Simulation summary

crystal  space group  case  theory  frequency ω at which the normalized cumulative κ_L reaches 50% [cm^-1]  frequency ω at which the normalized cumulative κ_L reaches 90% [cm^-1]
Zn2Al2S5  P21, No. 4  for T = 600 K  r²SCAN  40  72
Bi2NiGaO6  R3, No. 146  for T = 300 K  r2SCAN+U  43  106
Sr4Mn3O8Cl2  I4/mmm, No. 139  for T = 300 K  r2SCAN+U+rVV10  90  311
Cu3ScO6  Cmmm, No. 65  for T = 300 K  r²SCAN  62  212